First-principles data

BaGa (I4/mmm), (100) surface, 11.0 Å film by LDA → work function φ 2.61 eV
(001)-oriented monoclinic Ga₃Ag₃Ca surface (P2₁/m), d_slab = 8.9 Å by r2SCAN → work function φ 4.08 eV
(110)-oriented tetragonal RuCrNb₂ surface (P4/mmm), d_slab = 6.6 Å by WC → work function φ 4.15 eV
diindium selenide, (001)-cut slab, around 9 angstroms thick, outermost indium swapped out for silver by HSE06 (remark: doubtful) → work function φ 4.73 eV